Simulation summary

BaTeWO6 (space group P3); GGA-PBEsol (remark: doubtful: two programs disagree under PBEsol); harmonic mean of the directional hole effective masses 2.790 m0
tetragonal UNI (space group P4/nmm); rVV10+SOC; net magnetic moment μ 0.57 Bohr magnetons per atom
HfGeO4 (space group Cmmm), -3.6% biaxial strain in the (100) plane, other dimensions held; WC; E_strain 55.70 meV per atom; mean in-plane normal stress in the tension-positive convention -24.46 GPa
LuPt2Al2 (space group P4/nmm), -2% uniaxial strain along [110]; SG4; volume 17.4 A^3/atom
cubic La6C2BiSb (space group Fm-3m); HSE; Poisson's ratio (Hill) 0.233; longitudinal sound speed in the polycrystalline material 4.210 km/s; S-wave velocity of the polycrystalline material 2.485 km/s; Debye temperature Θ_D from the average sound velocity 269.7 K
trigonal Co2Pd7 (space group P-31m); PBEsol+DMFT; long-time d-shell moment in the paramagnet (maximum over sites) 1.910 μB; largest instantaneous d-electron local moment 2.017 μB
orthorhombic InGa2BP4 (space group Amm2); sX-LDA; computed electronic band gap 0.68 eV
tetragonal Nb4P5 (space group I4/m), +0.5% isotropic strain within the (001) plane; r²SCAN; computed electronic band gap 0.00 eV